{"compound": "amorphous InGaO_x (In/Ga = 2/1)", "system": "48 In atoms, quenched, defect-free, sample ID 3", "method": "LAK on r2SCAN geometries", "remark": "such values missed their lab check, which had only other elements; a learned potential made the glass", "mean size of the quadrupole coupling C_Q of ¹¹⁵In (over all) [MHz]": 188, "mean size of the quadrupole coupling C_Q of ¹¹⁵In (over the 17 bonded to 5 O) [MHz]": 224, "mean size of the quadrupole coupling C_Q of ¹¹⁵In (over the 30 bonded to 6 O) [MHz]": 169}
{"compound": "a-InGaZnO (In:Ga:Zn = 3:1:1)", "system": "42 In atoms, quenched, defect-free, sample ID 5", "method": "r2SCAN with semicore states", "remark": "such values missed their lab check, which had only other elements; a learned potential made the glass", "mean size of the quadrupole coupling C_Q of ¹¹⁵In (over all) [MHz]": 223, "mean size of the quadrupole coupling C_Q of ¹¹⁵In (over the 19 bonded to 5 O) [MHz]": 232, "mean size of the quadrupole coupling C_Q of ¹¹⁵In (over the 21 bonded to 6 O) [MHz]": 211}